First-principles data

| formula | system | functional | remark | ⁶⁷Zn quadrupole coupling constant (C_Q) [MHz] | EFG asymmetry parameter η |
|---|---|---|---|---|---|
| amorphous InGaZnO4 | Zn atom (bonded to 4 O; 3.77 Å from the defect) at an O vacancy holding one H (charge -1; as H on metal; the missing O was bonded to 1 In, 1 Ga and 1 Zn; nearest metals Ga at 1.8 Å, Zn at 2.1 Å, In at 2.6 Å, Zn at 2.7 Å and Zn at 3.3 Å) | r2SCAN meta-GGA | such values missed their lab check; a learned potential made the glass; it may ionize in a larger cell; metals trap two of the electrons, and in HSE06 such forms are almost never as stable as charge +1; includes a lasting rearrangement of the glass; the sign means little, as η is near 1 | -15.9 | 0.98 |